Simulation summary

[r2SCAN meta-GGA] bixbyite In2O3, substitutional tellurium on the oxygen site, charge 0 (remark: such values missed their lab check, which had only other elements): initial-state In 3d binding-energy shift from the perfect crystal (one atom 2.5 Å from the defect's centre) = 0.51 eV, initial-state In 3d binding-energy shift from the perfect crystal (mean over 2 atoms 2.6 Å from the defect's centre) = 0.43 eV, initial-state In 3d binding-energy shift from the perfect crystal (one atom 2.7 Å from the defect's centre) = 0.41 eV, initial-state In 3d binding-energy shift from the perfect crystal (one atom 3.5 Å from the defect's centre) = 0.10 eV
[r2SCAN meta-GGA] InGaZnO4 (P2/m), Si on Ga's site next to a vacancy of In, Ga and Zn ordered in rows, charge -2, on the In site with 6 O at 2.15 to 2.21 Å (remark: such values missed their lab check, which had only other elements): initial-state In 3d binding-energy shift from the perfect crystal (one atom 2.8 Å from the defect's centre) = -0.73 eV, initial-state In 3d binding-energy shift from the perfect crystal (one atom 3.6 Å from the defect's centre) = -0.95 eV, initial-state In 3d binding-energy shift from the perfect crystal (one atom 4.2 Å from the defect's centre) = -0.83 eV, initial-state In 3d binding-energy shift from the perfect crystal (one atom 4.3 Å from the defect's centre) = -0.95 eV, initial-state Zn 2p binding-energy shift from the perfect crystal (one atom 4.4 Å from the defect's centre) = -0.17 eV, initial-state Ga 2p binding-energy shift from the perfect crystal (one atom 4.4 Å from the defect's centre) = -0.10 eV